Computed values

Zr5GeSb3 (P6_3/mcm, hexagonal) by r2SCAN+rVV10 -> net magnetic moment μ 0.00 μB/atom
TiO(SO4) (titanium oxide sulfate) (Pnma, orthorhombic) by r2SCAN+rVV10 -> E_form -2.25 eV atom⁻¹; vs measured: TiO(SO4) (phase not stated): formation enthalpy -1637 kJ/mol (298 K)
TiRh2Cu (P4/mmm, tetragonal) by DFT-r2SCAN -> bulk modulus K 216 GPa
ScNbN2 (P63/mmc) by DFT-r2SCAN -> bulk modulus K 279 GPa
ScGeO (P4/nmm, tetragonal) by DFT-r2SCAN -> E_form -2.25 eV atom⁻¹
HfCoIn (Cmcm) by DFT-r2SCAN -> bulk modulus K 100 GPa
Sc5Pd2Bi(0 0 1) slab (I4/mcm, tetragonal) by DFT-r2SCAN -> surface formation energy 0.96 J/m^2
Y5ThN4 (C2/m, monoclinic) by DFT-r2SCAN -> elongation ratio of the Wulff shape 1.03, equilibrium morphology flatness 1.049, fraction of the Wulff shape covered by the predominant {hkl} family 61 %, weighted surface energy of the Wulff shape 1.06 J/m^2, nanoparticle formation energy (size 5 nm) -1.272 eV atom⁻¹, equilibrium morphology sphericity 0.83